Computed values

h-boron nitride (P6₃/mmc), carbon-vacancy pair (CB–VB), at the measured lattice, charge -1, spin 1/2, about Cs symmetry, nucleus: B with 3 N at 1.39 to 1.50 Å, 1.39 Å from the atom with the most spin
functional: DFT-HSE06
remark: in a test radical the isotropic part was over 25% off the all-electron value
isotropic ¹¹B hyperfine coupling constant: 5.07 MHz
b(¹¹B) (A∥ = a + 2b): 5.37 MHz